Q: What does HSE06-D3(BJ)//r²SCAN+rVV10 give for the reaction SiH2(g) + CH3* → CH2(SiH3)* (insertion in a surface bond) at a surface Si atom at a step's edge on otherwise H-terminated 4H-SiC(000-1) with bilayer steps (neighbouring Si site occupied by H, cell area 2.62 nm²) (remark: not checked against measurements; a structure isn't fully relaxed)?
A: The transition-state energy relative to the separated reactants is 0.41 eV.